Calculated properties

formula	symmetry	method	formation energy from the elements [eV per atom]
VWS₂Te₂	P3m1, no. 156	r²SCAN+rVV10	-0.6
Lu₂TaNbSe₈	C2, no. 5	HSE06 hybrid DFT	-1.2